Simulation summary

r²SCAN gives YPdZnSi2 (space group I-4m2) a ⟨V_Bader⟩(Y) of 15.3 Å³, a ⟨V_Bader⟩(Pd) of 19.7 Å³, a ⟨V_Bader⟩(Zn) of 13.5 Å³ and a ⟨V_Bader⟩(Si) of 17.8 Å³.
r²SCAN gives SrSnF6 (space group R-3) a G of 8.1 GPa, a tensile modulus of 13.5 GPa, a Poisson's ratio ν of -0.16, a density ρ of 3.33 g/cm³, a bulk modulus B of 1.9 GPa and a universal elastic anisotropy index of 8.9.
r²SCAN predicts that Hf3Nb2B6 (space group Cmmm) has a volume per atom of 12 Å3/atom.
r²SCAN predicts that Sc6CoGa2 (space group P-62m) has a 4p-projected electron count per Ga site in the occupied bands of 2.8 and a band center ε_4p − EF of occupied Ga states of -1.78 eV.
r²SCAN gives Zn5Ga4 (space group I4/mmm) a spectral width of the hyperbolic regime of 0.00 eV and an average imaginary part of the interband relative permittivity (800–2500 nm) of 62.
r²SCAN+rVV10 predicts that K2CaSnBr6 (space group R3) has a mean energy of the filled bromine 4p states measured from the valence band edge of -1.95 eV.
r²SCAN+U+rVV10 predicts that RbTlNiCl6 (space group P312) has an electron mass m* in the basal (ab) plane of 1.3 m_0 and a conduction-band effective mass along c of 1.6 m_0.
HSE predicts that C20H10ClFN2O (space group P-1) has a calculated minimum direct energy gap of 2.15 eV and a calculated band gap with SOC of 2.15 eV.